one F atom on free-standing monolayer 1H-WS2 with one S vacancy in the upper face, at the transition state for passing through
functional: r2SCAN+rVV10
remark: bonds of the sheet break open
calculated Γ-point band gap (80-atom sheet supercell): 0.33 eV

C/1H-MoS2 (one C atom, pristine free-standing monolayer), at the deepest site
functional: r2SCAN+rVV10
remark: a lower state that displaces an atom of the sheet isn't counted
calculated Γ-point band gap (81-atom sheet supercell): 1.88 eV

one argon atom on suspended monolayer 1H-MoSe2 with a single top-side selenium vacancy, in its physisorption well on the way out below
functional: r2SCAN+rVV10
calculated Γ-point band gap (80-atom sheet supercell): 1.18 eV

one H2 molecule on free-standing trigonal-prismatic (1H) monolayer MoS2 with a single-ring pore of three Mo and three S columns, in the physisorbed state
functional: r2SCAN+rVV10
remark: the molecule can also react with the sheet
calculated Γ-point band gap (72-atom sheet supercell): 0.47 eV

one CH4 molecule on free-standing monolayer h-BN, 13-atom hole (three rings about one B), 9 rim atoms each with one H, in its physisorption well on the way in
functional: HSE06-D3(BJ) on r2SCAN+rVV10 geometries
calculated Γ-point band gap (92-atom sheet supercell): 5.68 eV